Computed values

1. rhombohedral Pb4SnSeTe4 (11-20) surface in R3m, No. 160, 6.9 Å thick layer: PBE average nearest-neighbor distance 2.916 Å, geometric slab thickness excluding atomic radii 4.556 Å, minimum interatomic distance 2.673 Å
2. orthorhombic palladium nickel germanide (PdNiGe2) in Pmc2_1, No. 26: PBEsol cell parameter a 3.453 Å, b lattice parameter 6.009 Å, cell length c 5.567 Å, ρ 8.924 g/cm^3, average nearest-neighbor distance 2.392 Å, minimum interatomic distance 2.364 Å